Q: What does MACE-MPA-0 (machine-learned potential) give for ordered Sc$_{0.25}$In$_{0.25}$Al$_{0.5}$N (#65) (at 3 GPa)?
A: The volume is 10 A^3/atom.

Q: What does r2SCAN meta-GGA give for CoVO$_{4}$ (#65)?
A: The density is 5.299 g cm⁻³, the average nearest-neighbour interatomic distance is 1.871 Å, the unit-cell edge length a is 6.167 Å, the b-axis length is 6.247 Å, the length of lattice vector c is 2.829 Å and the average Co-site bond length (6 nearest neighbors) is 1.872 Å.

Q: What does GGA-PBEsol give for rhombohedral perovskite LaCuO$_{3}$ (-3% uniaxial strain along [0001])?
A: The R at 589 nm is 42.10 %, the refractive index n (λ = 589 nm) is 1.484, the imaginary refractive index (589 nm) is 2.020, the refractive index n (λ = 193 nm) is 2.049 and the imaginary refractive index (193 nm) is 0.791.

Q: What does PET-MAD-S 1.6+D3(BJ) (machine-learned potential) give for KNaBeGeI$_{6}$ (#146)?
A: The incompressibility is 12 GPa.